First-principles data

detailed balance with unit sticking on optB88-vdW//rev-vdW-DF2 run on BHBr2 adsorbed on Mo(111) (remark: the same calculation in rev-vdW-DF2 missed its lab check on binding energies) finished: log10(kd/s⁻¹) for desorption at 200 °C = -13.7, log10(kd/s⁻¹) for desorption at 300 °C = -8.4, log10(kd/s⁻¹) for desorption at 400 °C = -4.8
r²SCAN+rVV10 run on Ru(0001) with a terrace F density of 4.0 per nm², etch step *RuF4 + *F → RuF5(g) (the Ru is an adatom, and takes F from the terrace), surface unit cell of 1.01 nm² (remark: not checked against measurements; the initial surface has a lower form; the open-shell product is less sure) finished: overall reaction energy to the desorbed products = 5.06 eV
RPBE//rev-vdW-DF2 run on Mo(NH₃)Br₄* dissociation to MoBr₄* + NH₃* on β-Mo₂N(001) (Mo/N termination) (remark: no saddle was found on the path) finished: activation energy along the proposed path, from the adsorbed reactant = 0.71 eV
PBE0-D3(BJ)//ωB97X-D3(BJ) run on gas-phase dissociative electron attachment e⁻ + IrCp(CO)(PF3) → IrCp(CO) + PF3⁻ (remark: not checked against measurements; a ground state's spin is unsure) finished: Eth (thermochemical, 0 K) = 3.24 eV
DFT (r2SCAN) run on amorphous InGaZnO_x (In/Ga/Zn molar ratio 3/1/2), O atom (bonded to 2 In and 1 Zn; to 3 In and 1 Zn without the defect; 3.35 Å from the defect) at interstitial H (charge -1; as a hydroxyl; nearest metals Zn at 2.3 Å, Zn at 2.5 Å, In at 2.6 Å, In at 2.6 Å and In at 2.9 Å) (remark: not checked against measurements; a learned potential made the glass; it may ionize in a larger cell; metals trap two of the electrons, and in HSE06 such forms are almost never as stable as charge +1; without the cell's charged background, about 0.2 eV higher per unit of positive charge; with the core hole its sign may differ) finished: initial-state O 1s core-level shift (CLS) from the mean O binding energy in the defect-free film = -0.67 eV, initial-state contribution to the O 1s binding energy shift, referenced to the same atom with no defect present = 0.04 eV
RPBE//r²SCAN+rVV10 run on otherwise clean GaN(11-20), reaction H2(g) + Cl* → H* + HCl(g) (exchange with a surface group; the molecule's H atom bonds to the surface group's Cl atom, and the rest of the molecule stays on the surface) at a surface Ga atom, a neighbouring N bears H, 1.14 nm² cell (remark: not checked against measurements) finished: adsorption energy of the reactant before it reacts (negative values mean binding) = 0.08 eV, reaction energy ΔE, separated reactants → separated products = 0.89 eV, energy of the adsorbed products relative to the separated reactants, before desorption = 0.75 eV, energy of desorption of the gaseous product = 0.14 eV
HSE06 on r²SCAN geometries run on amorphous InGaZnO_x (In/Ga/Zn molar ratio 1/3/6), O atom (bonded to 1 Ga and 2 Zn; 2.89 Å from the defect) at an O vacancy holding one H (charge -1; as H on metal; the missing O was bonded to 1 In and 2 Zn; nearest metals Zn at 1.8 Å, In at 2.1 Å, Zn at 2.8 Å, Zn at 2.8 Å and Zn at 3.0 Å) (remark: such values missed their lab check; a learned potential made the glass; it may ionize in a larger cell; metals trap two of the electrons, and in HSE06 such forms are almost never as stable as charge +1) finished: oxygen-17 quadrupolar coupling C_Q = 2.31 MHz
hybrid DFT (HSE06) run on Mo-site Ni in free-standing 2H-MoTe₂ single layer (remark: the spin is unsure; may be a broken-symmetry spin state; such sites, shapes and spins missed their lab check) finished: total spin magnetization for charge state +2 = 0.0 μ_B, total spin magnetization for charge state 0 = 2 μ_B
r²SCAN+rVV10 run on glassy LaAlO₃, reaction La-O + NH3 → La-NH2 + H-O of one molecule with one La-O bond, at one 2.37 Å bond picked for a low product, with the attacked La bonded to 6 O, and the leaving O to 4 La at angles of 96°, 115° and 138° to the bond (remark: barely checked against measurements; a learned potential made the glass; other bonds change too; probably about 0.2 eV too low, to judge by coupled cluster on molecules; the search is unsure in glasses with a metal; includes the molecule's move from another atom, where it may react more easily; the attacked bond doesn't fully break) finished: reaction barrier measured from the molecule's most stable state beside the bond = 1.78 eV
r²SCAN+rVV10 run on methylated silica glass (SiCOH) with equal numbers of methyl groups and Si atoms (simulation cell Si₂₂C₂₂O₃₃H₆₆), reaction Si-CH3 + H2 → Si-H + CH4 of one molecule with one Si-CH3 bond, precursor complex at one representative site, r(Si–C) = 1.84 Å, first shell of attacked Si: 3 O + 1 C, of leaving C: 3 H + 1 Si, at 110°, 111° and 113° from the C–Si bond (remark: the glass is a bond-switching model) finished: Si–C distance (attacked atom to leaving atom) = 1.84 Å, separation between the Si under attack and the incoming molecule's attacking H = 3.74 Å, H–H separation between the attacking and transferring atoms of the molecule = 0.74 Å, C···H distance (leaving atom to transferred atom) = 3.32 Å
DFT (r2SCAN) run on amorphous InGaZnO4 (cooled at 3 K/ps), H atom (neighbours Zn at 1.81 Å (which has 4 O), Zn at 2.13 Å (4 O); nearest O at 2.35 and 2.39 Å) with the most spin in its sphere at interstitial H (charge 0; as H on metal; nearest metals Zn at 1.8 Å, Zn at 2.1 Å, In at 2.6 Å, Zn at 2.8 Å and In at 3.1 Å) (remark: a learned potential made the glass; the structure isn't a minimum in HSE06; this form is never the stable one in HSE06) finished: isotropic ¹H HFCC = 1056 MHz, ¹H hyperfine interaction along the principal axis of weakest coupling = 1052 MHz, ¹H A-tensor principal value (middle by absolute value) = 1054 MHz, largest-magnitude eigenvalue of the ¹H hyperfine matrix = 1060 MHz
r²SCAN+rVV10 run on wurtzite GaN containing 16.7 at.% lanthanum relative to total cations, (0001) growth plane, +2% biaxial strain, one quasi-random Ga₄₀La₈N₄₈ simulation cell, free of domain walls (remark: not checked against measurements) finished: e33 piezoelectric coefficient = 1.16 C/m², e31 piezoelectric coefficient = -0.36 C/m², e15 piezoelectric coefficient = -0.34 C/m², clamped-film piezoelectric coefficient e31,f = -0.77 C/m²
DFT (r2SCAN) run on zincblende gallium phosphide (F-43m), Gaᵢ, defect charge of +1 (remark: such values missed their lab check, which had only other elements) finished: initial-state ΔBE(Ga 2p) vs. defect-free crystal (single atom at r = 0.0 Å from defect center) = -0.09 eV, mean initial-state Ga 2p binding energy shift of 4 atoms at 2.6 Å from the defect centre, relative to the pristine crystal = 0.63 eV, mean initial-state P 2p binding energy shift of 6 atoms at 2.8 Å from the defect centre, relative to the pristine crystal = 0.53 eV, mean initial-state Ga 2p binding energy shift of 5 atoms at 4.5 Å from the defect centre, relative to the pristine crystal = 0.27 eV
DFT-PBEsol run on wurtzite aluminum nitride, Ga_Al, charge-neutral finished: Ga–N distance to the 3 nearest N neighbors = 1.94 Å, Ga–N bond-stretching force constant (3 nearest N neighbours) = 8.2 eV/Å², 4th shortest Ga–N interatomic distance = 1.95 Å, spring constant along the line from gallium to the 4th closest nitrogen atom = 7.4 eV/Å²
ωB97M-V/C-PCM//B3LYP-D4 with no outer waters and a literature proton hydration energy run on aqueous-phase reaction NH₂OH = NH₂O⁻ + H⁺, ligand, in any protonation state: hydroxylamine (remark: the same calculation in ωB97M-V/SMD missed its lab check) finished: pKa (25 °C) = 28.7
PBEsol ΔSCF on r²SCAN+rVV10 geometries run on hydrogen-passivated Si(110) surface with one H per outermost Si atom, O atom (in C5H9O2; bonded to C, and to Si of the surface; accepting an H bond from O) of reacted acetylacetone (enol) (turned into C5H9O2 (with H from the slab, on Si)), at a coverage of 0.80/nm² (remark: not checked against measurements; other products may be lower) finished: O 1s XPS chemical shift from O bound to C in gas-phase acetylacetone (Hacac) = -1.05 eV
r²SCAN+rVV10 run on zirconium-doped wurtzite GaN (6.25% of the cation sites) with 2.08% compensating cation vacancies, 0 GPa, Ga₄₄Zr₃N₄₈ quasirandom supercell, single configuration, one polar domain finished: clamped-ion piezoelectric stress constant e33 = -0.88 C/m², e33 (internal-strain contribution) = 1.82 C/m², C33 (clamped-ion) = 438 GPa
RPBE run on the Σ5 (210)[001] symmetric tilt grain boundary in fcc Rh (remark: the same calculation in r2SCAN missed its lab check) finished: σGB (grain boundary energy) = 1.318 J/m2
r²SCAN+rVV10 with HSE06 band edges run on As2Se3 (C2/m), interstitial Ni (remark: a lower state may be missing; a charge may not be stable; such peaks were too low in GaN; this method missed its lab check on levels) finished: vertical emission energy for radiative electron capture by the +1 state = 0.46 eV
DFT (r2SCAN) run on H on O's site in a stack of amorphous Al2O3 between W(110) electrodes with 6.2 more O per nm², 1.5 Å from the electrode's outer plane at interface 1, at a site bonded to 1 Al + 3 W, 8.8×10¹³ per cm² (remark: one site in one model; the defect moves or rebonds away from this site) finished: number of electrons donated to the metal gate by the defect, Bader partitioning = 0.63, shortest bond length of the H atom, to W = 1.76 Å, Bader charge on H = -0.61 e
HSE06 on r²SCAN geometries run on amorphous Ga-Zn mixed oxide with a molar Ga-to-Zn ratio of 2:1, Zn atom (bonded to 4 O; 2.79 Å from the defect) at an O vacancy holding two H (charge 0; as two H on metals; the missing O was bonded to 3 Ga; nearest metals Ga at 1.9 Å, Ga at 2.0 Å, Ga at 2.4 Å, Ga at 3.3 Å and Ga at 3.4 Å) (remark: such values missed their lab check; a learned potential made the glass) finished: ⁶⁷Zn NMR quadrupolar coupling parameter C_Q = -14.1 MHz
DFT-PBEsol run on perovskite (SrZrO₃)_8 containing 2 substitutional Ca at Sr positions, constant-strain, single-domain values at 0 K for one stress-free quasirandom P21/m structure, pseudocubic axes ordered a ≤ b ≤ c (remark: not checked against measurements) finished: a-axis large-signal dielectric constant κ for a ±1 MV/cm field swing = 42.7, Pa(1 MV/cm) − Pa(0) = 3.70 μC/cm2, a-axis stored energy density U at 1 MV/cm = 1.84 J/cm³
ωB97M-V without VV10//ωB97X-D3(BJ) run on gaseous SiF2(NiPr2), name: (diisopropylamido)difluorosilicon finished: electric dipole moment = 3.15 D
CCSD(T)//ωB97X-D3(BJ) run on gaseous AlMe2(NMe2), name: (dimethylamido)dimethylaluminium finished: VIE = 8.27 eV
rev-vdW-DF2 run on reaction of adsorbed H₂ with adsorbed F to give adsorbed HF and adsorbed H on the Si-terminated (112) surface of tetragonal MoSi₂ (remark: not checked against measurements) finished: reaction energy for separately adsorbed reactants and products = 1.00 eV
PW6B95-D3(BJ)//ωB97X-D3(BJ) run on reactant complex (RC) for the ligand-exchange reaction AlF₃ + SiH₃N(CH₃)₂ → Al(N(CH₃)₂)F₂ + SiH₃F in the gas phase, spin-zero state (remark: not checked against measurements) finished: enthalpy at 298 K with respect to the infinitely separated reactants = -162.4 kJ/mol
RPBE//r²SCAN+rVV10 run on monolayer MoS₂ + 8.6 O/nm² adsorbed, reaction 1/2 O2(g) → O(surface), surface unit cell of 1.40 nm² (remark: not checked against measurements; a rebuilt layer, which a real surface needn't reach) finished: mean energy change of the reaction on going from zero to this coverage = -0.91 eV, incremental reaction energy, averaged from 5.7 per nm² up to this coverage = -1.22 eV
PBE0-D3(BJ)//ωB97X-D3(BJ) run on H atom loss from gaseous SnHI₃ to form SnI₃ (remark: not checked against measurements) finished: BDE(0 K) = 2.52 eV
r²SCAN+rVV10 run on HfO₂:Zr (Pca2₁, Zr on 75% of cation sites), zero stress, one Zr₂₄Hf₈O₆₄ SQS supercell, coherent switching path through the t-phase (remark: this method missed its lab check; real films switch at far lower fields) finished: intrinsic coercive field from max. dE/dP along the path, forward switching = 12.8 MV/cm, ideal coercive field from the steepest point of the switching energy profile, backward = 12.8 MV/cm
HSE06 on r²SCAN geometries run on amorphous Ga-Zn mixed oxide with a molar Ga-to-Zn ratio of 1:2, O atom (bonded to 2 Ga and 1 Zn; 3.39 Å from the defect) at interstitial H (charge -1; as H on metal; nearest metals Zn at 1.6 Å, Zn at 1.8 Å, Zn at 2.8 Å, Zn at 3.2 Å and Ga at 3.3 Å) (remark: such values missed their lab check; a learned potential made the glass; usually not the lowest form at this charge; includes a lasting rearrangement of the glass) finished: oxygen-17 quadrupolar coupling C_Q = 4.61 MHz
DFT-PBEsol run on polar orthorhombic (Pca21) Hf0.5Zr0.5O2 with Y on 3.12% of the cation sites and H on 1.56% of the anion sites, stress-free, one quasi-random Zr16Hf15YO63H cell (remark: not checked against measurements) finished: a-axis lattice constant = 5.245 Å, lattice constant b = 5.042 Å, cell parameter c = 5.067 Å
LAK on r²SCAN geometries run on amorphous InGaZnO_x (In/Ga/Zn molar ratio 10/1/1), 105 O atoms, pristine, quenched model 2 (remark: such values missed their lab check; a learned potential made the glass) finished: avg. ¹⁷O QCC magnitude (C_Q, all sites) = 2.86 MHz, average absolute ¹⁷O NQCC (C_Q) across the 36 sites bonded to 3 metal cations = 4.22 MHz, average absolute ¹⁷O NQCC (C_Q) across the 69 sites bonded to 4 metal cations = 2.15 MHz